Simulation summary

compound & space group & system & theory & only stable charge [e] \\
\hline
MgZn₇Se₈ (magnesium zinc selenide) & F4̄3m & S on the Se site (S_{Se}), ordered alloy, 16e, local environment 3Zn+1Mg, average bond 2.47 Å & r²SCAN with HSE06 band edges & 0.00 \\
Al2SbAs & P-4m2 & N on As's site, an ordered alloy & DD-RSH-CAM & 0.00 \\